AuNi5Pt4 in P4/mmm | HSE | calculated Eg: 0.00 eV
CrPt9Ag2 in P4/mmm, no spin | HSE03 (remark: doubtful: it includes the strain energy of another functional's geometry) | E − E(FM start): 2116 meV per Cr atom
gamma-Y2Si2O7 in P21/c | HSE06+BSE | n(589 nm) with excitonic effects: 1.783; vs expt.: Y2Si2O7 (phase not stated): refractive index 1.744 (at 589 nm, greatest principal value)
Cl2O in I4_1/amd | HSEsol | calculated Eg: 3.11 eV
In3S4 in C2/m | OFR2 | electronic DOS in a window of about ±0.2 eV centered on the Fermi energy: 0.169 states/eV per atom | total energy with respect to the Fd-3m structure: -1.39 meV/atom
As3In7P3Sb in Imm2 | GW (G0W0@r2SCAN) | calculated Eg: 0.50 eV
CoIr4Ru3 in Amm2, under uniaxial strain of +3% in the [100] direction | r²SCAN | lattice parameter a: 3.897 Å | lattice parameter b: 7.513 Å | lattice parameter c: 7.500 Å | crystal density: 17.11 g/cc | average nearest-neighbor distance: 2.625 Å | min. Co–1NN distance: 2.641 Å
CuGeF4 in C2/c | GGA-PBEsol | crystal density: 4.499 g/cc | average nearest-neighbor distance: 1.945 Å | lattice parameter a: 7.107 Å | lattice parameter b: 11.17 Å | lattice parameter c: 5.088 Å | angle between the a and c axes of the conventional cell: 129.1 degrees
B6VW4 in Cmmm | r²SCAN | crystal density: 13.25 g/cc | average nearest-neighbor distance: 2.024 Å | lattice parameter a: 3.063 Å | lattice parameter b: 22.25 Å | lattice parameter c: 3.131 Å | average nearest-neighbor distance at the 7-coordinate W site: 2.343 Å
Pt2NiSi in Fmmm | PBEsol+DMFT | calculated Eg: 0.00 eV
Gd2InPd6 in P-3m1, under uniaxial strain of +1.5% in the [0001] direction | GGA-PBEsol | electron spin polarization in an energy window around EF: -3.73 % | largest on-site spin moment: 6.973 Bohr magnetons | total energy per atom referenced to zero strain: 1.088 meV/atom | tension-positive uniaxial stress: 1.206 GPa
Pb4Sn2STe5 in P3m1 | TPSSh | V/N: 32.4 Å3/atom
C12Cl8N4S2 in C2/m | rVV10 | ΔEf: 0.19 eV per atom
Mg5Ni3O8 in R-3m, two-up, one-down spin sequence | HSE | largest on-site spin moment: 1.710 Bohr magnetons | magnetic energy difference E − E(FM start): 6.858 meV per Ni atom
Co2PtNi in P4/mmm | SOGGA11 | V/N: 12.6 Å3/atom
AgCu2Al in Pm | r²SCAN | ΔEf: -0.01 eV per atom